Computed values

orthorhombic barium chloride by r2SCAN+rVV10 => pressure coefficient of the band gap dE_g/dP -48.7 meV/GPa, calculated ∂E_g/∂(ln V) 1.76 eV, calculated direct-gap volume deformation potential a_V 1.76 eV, bulk modulus of elasticity 36.2 GPa [experimental value: bulk modulus 47.2 GPa]
CrSbO4 [Cmmm] by r2SCAN+U => abs(m_spin) on Cr (SOC) 2.44 μB
Ag1 Ba4 In1 O1 [Cmcm] by HSE06 => calculated electronic band gap 0.00 eV
At1 Br2 Tl1 [R-3m] by r2SCAN+rVV10 => V_zz at the Tl nucleus 1.76 ×10²¹ V/m², Tl quadrupolar asymmetry parameter η_Q 0.00, V_zz at the At nucleus 403 ×10²¹ V/m², At quadrupolar asymmetry parameter η_Q 0.00, V_zz at the Br nucleus 37.7 ×10²¹ V/m², Br quadrupolar asymmetry parameter η_Q 0.00
Mo1 Se3 Te1 W1 [P3m1] by r2SCAN+rVV10 => bulk modulus 48 GPa
Ce1 O8 P2 Yb1 [C2] by r2SCAN+U => ΔE_f -3.24 eV atom⁻¹
Ba2Au6Ge [P-3m1] by r2SCAN => Ba 5p orbital occupancy per atom 6.0, occupied Ba 5p band center relative to the Fermi level -13.52 eV, Au 5d orbital occupancy per atom 9.8, occupied Au 5d band center relative to the Fermi level -4.25 eV, Ge 4s orbital occupancy per atom 1.7, occupied Ge 4s band center relative to the Fermi level -8.35 eV
Co1 Ga1 Ni2 [C2/m] by r2SCAN => N_3d(E_F) of Ni in states/(eV·Ni atom) 0.66, N_3d(E_F) of Co in states/(eV·Co atom) 0.77, N_4s(E_F) of Ga in states/(eV·Ga atom) 0.052, N_4p(E_F) of Ga in states/(eV·Ga atom) 0.23
C23H13Cl2NO [P-1] by r2SCAN+rVV10 => effective electron mass at 4° to the [1−11] direction 2.3 m_e, effective electron mass at 7° to the [1−1−1] direction 6.4 m_e, effective electron mass at 10° to the [110] direction 37 m_e
Al2 Br8 Ti1 [C2/c] by r2SCAN+U+rVV10 => density of states effective mass for electrons 11 m_e, 300 K effective density of conduction-band states N_C 9.8e+20 cm⁻³, energy of the next same-spin conduction band above the lowest conduction band 0.62 eV, effective mass of holes 27 m_e, effective hole mass for density of states calculations 14 m_e, effective density of states in the valence band at 300 K 1.3e+21 cm⁻³
Ag1 As1 In2 Te2 [I-4m2] by r2SCAN+rVV10 => density of states effective mass for electrons 0.029 m_e, 300 K effective density of conduction-band states N_C 1.2e+17 cm⁻³, energy separation to the next conduction band 1.45 eV, effective mass of holes 0.43 m_e, effective hole mass for density of states calculations 1.1 m_e, effective density of states in the valence band at 300 K 2.9e+19 cm⁻³
Rh(NH3)3Cl3 (triamminetrichlororhodium(III)) [P21/m] by r2SCAN+rVV10 => electron effective mass 2.40 m_e
Al4 Au3 Ca2 Si2 [Cmmm] by r2SCAN => reflectivity for light of wavelength 450 nm 38 %, reflectivity for light of wavelength 550 nm 37 %, reflectivity for light of wavelength 633 nm 52 %, reflectivity for light of wavelength 650 nm 53 %
P2 Pt1 Sr2 [C2/m] by r2SCAN => plasma frequency 2.71 eV, Fermi velocity v_F (rms) 4.89 ×10⁵ m/s, interconnect figure of merit ρλ 35.8 ×10⁻¹⁶ Ω m², ω_p,min 0.80 eV, plasma frequency along the direction where it is highest 4.35 eV, best-axis ρλ 14.9 ×10⁻¹⁶ Ω m²
RaSrMnWO6 [F-43m] by r2SCAN+U => ΔE_f -2.72 eV atom⁻¹
Cl6 Mo1 Na1 Rb2 [Fm-3m] by HSE06 => calculated electronic band gap 3.55 eV
Fe1 Ni4 Rh4 [I4/mmm] by r2SCAN => V_zz at the Rh nucleus -1.65 ×10²¹ V/m², Rh quadrupolar asymmetry parameter η_Q 0.62
Co2 La3 Ni7 [R-3m] by r2SCAN => Bader partial charge averaged over La sites 1.22 e, Bader partial charge averaged over Co sites -0.12 e, Bader partial charge averaged over Ni sites -0.49 e
O10 P2 Pb2 U1 [P-1] by r2SCAN shifted to the HSE06 gap => zero-frequency electronic refractive index 1.84, electronic contribution to the dielectric constant 3.39, index of refraction n for 589 nm light 1.88, long-wavelength Δn 0.076, Δn(589 nm) 0.065, Abbe's number 30
α-europium(II) metaborate, Eu-151 Mossbauer data by r2SCAN => Eu IS vs. EuF3 -14.2 mm/s, Eu Mössbauer quadrupole coupling constant e²qQ 4.08 mm/s, V_zz at the Eu nucleus 3.25 ×10²¹ V/m², Eu quadrupolar asymmetry parameter η_Q 0.56
K3FeSe3 [P21/c] by r2SCAN+rVV10 => pressure coefficient of the band gap dE_g/dP -27.0 meV/GPa, calculated ∂E_g/∂(ln V) 0.54 eV, calculated direct-gap volume deformation potential a_V 0.48 eV, d(log moment)/d(log volume) 0.11, bulk modulus of elasticity 19.8 GPa
Au2 Ca1 Ga2 Zn2 [R-3m] by r2SCAN => density of states at the Fermi energy 0.31 per eV per atom
Pb5Te4S [R-3m] by r2SCAN+rVV10 => energy above hull (E_hull) 14 meV per atom, cohesion energy 3.37 eV atom⁻¹, D_calc 8.09 g/cm3, formation energy E_f calculated with spin–orbit coupling (SOC) -0.419 eV atom⁻¹
BaPd(PO4)2 [C2/m] by HSE06 => calculated direct band gap 3.00 eV, calculated band gap in the presence of spin-orbit coupling 2.62 eV
La2 O1 Se2 [Ibam] by r2SCAN => Se 4p orbital occupancy per atom 4.7, Se 4p-band center vs. VBM (occupied states) -1.51 eV
Sc4 Se3 Zn1 [Cmmm] by r2SCAN => Im ε_inter at ħω = 3 eV 5.4, Im ε_inter at ħω = 5 eV 6.6
C1 Cr2 Ir1 [R3m] by r2SCAN => resistivity × MFP, worst axis 18.1 ×10⁻¹⁶ Ω m²
Ca2 O6 V1 W1 [I4/m] by r2SCAN+U => net magnetization 0.00 μB per atom
In1 La1 Ni4 [F-43m] by r2SCAN => CIELAB lightness 76, color coordinate a* 1, colour coordinate b* 5, CIE 1976 a,b chroma 5
Ba1 Bi2 Sc2 [I4/mmm] by r2SCAN+rVV10 => real part of the dielectric function at 633 nm 9.8, dielectric loss factor ε″ at 633 nm wavelength 10
Al1 Ni1 Y4 [P21/m] by r2SCAN => resistivity × MFP, worst axis 36.6 ×10⁻¹⁶ Ω m²
LiBaInO3 [P21/m] by r2SCAN+SOC => spin splitting ΔE_VB 0.00 meV, valence-band spin-splitting strength α_v 0.00 eV Å, conduction band spin-splitting energy 0.00 meV, conduction-band spin-splitting constant α 0.00 eV Å